Simulation summary

compound; case; theory; remark; result
gas-phase conversion of TaCl₅ to Ta(NH₂NH)Cl₄ via protonolysis by N₂H₄ with release of HCl; -; r2SCAN-D4//ωB97X-D3(BJ); the same calculation in ωB97M-V missed its lab check on transition metals' reaction enthalpies; heat of reaction ΔH at 298 K -20.7 kJ/mol
gas-phase reaction Co(acac)(CO)2 + NH3 → Co(NH2)(CO)2 + Hacac; acac: acetylacetonato; CCSD(T)//PBE0-D3(BJ); "not checked against measurements; a ground state's spin is unsure; a large T1 diagnostic"; heat of reaction at 298 K (ΔH, negative if exothermic) 148.2 kJ/mol
gas-phase reaction MoH2Cp2 + B(OH)(OSiH3)2 → MoH(OB(OSiH3)2)Cp2 + H2; "second reactant: a molecular model of boron's hydroxyl; surface modeled: silica"; PBE0-D3(BJ)//ωB97X-D3(BJ); not checked against measurements; heat of reaction ΔH at 298 K 14.9 kJ/mol
the gas-phase reaction FeCp2 + H2O → FeCp(OH) + CpH; -; r2SCAN-D4//PBE0-D3(BJ); not checked against measurements; heat of reaction at 298 K (ΔH, negative if exothermic) 166.4 kJ/mol